At the r2SCAN level, Mg3Pt3In in R-3m shows a V_zz(Mg) of 2.43 ×10²¹ V/m², an asymmetry parameter of the electric field gradient at Mg of 0.11, an absolute value of eQV_zz/h at the magnesium nucleus of 11.7 MHz, a highest-frequency Mg NQR line of 3.49 MHz, a V_zz(In) of 14.0 ×10²¹ V/m² and an asymmetry parameter of the electric field gradient at In of 0.00.